Simulation summary

ordered ZnSe0.5S0.5 in P3m1 by PBE0+D3(BJ)-ATM → calculated smallest direct gap 3.287 eV
Ge2SeSnTe2 (010) in Cm, film thickness 8.3 Å by PW91 (remark: doubtful) → calculated smallest direct gap 0.801 eV